DFT results

Q: What does r²SCAN give for the (100) facet of monoclinic Fe2MnPt8 (C2/m) (film thickness 13.3 Å)?
A: The magnetic moment per atom is 1.22 Bohr magnetons per atom.

Task: estimate the r²SCAN result for orthorhombic C2ErNi (Amm2).
Answer: magnetic moment per atom 0.74 Bohr magnetons per atom

Task: estimate the PBEsol result for Ni8Cu (I4/mmm).
Answer: magnetic moment per atom 0.51 Bohr magnetons per atom

Task: estimate the HSE06 result for monoclinic Co2Cu3Pt2 (C2/m).
Answer: magnetic moment per atom 0.71 Bohr magnetons per atom

Task: estimate the PBEsol result for the (110) facet of tetragonal Hf5MnRh4 (P4/mmm) (film thickness 9.0 Å).
Answer: magnetic moment per atom 0.10 Bohr magnetons per atom

Task: estimate the HSE06 result for a film, in (100) orientation, of Sc3SeSi (~15 Å thick, indexed on the ordered crystal's axes, outermost Sc replaced by Fe).
Answer: magnetic moment per atom 0.04 Bohr magnetons per atom

Q: What does HSE06 give for monoclinic Cu3F2O2 (P2_1/c) (remark: doubtful: two programs disagree under PBEsol)?
A: The magnetic moment per atom is 0.43 Bohr magnetons per atom.

Task: estimate the HSEsol result for the (100) facet of monoclinic FeNi4Pd (C2/m) (film thickness 15.1 Å).
Answer: magnetic moment per atom 1.14 Bohr magnetons per atom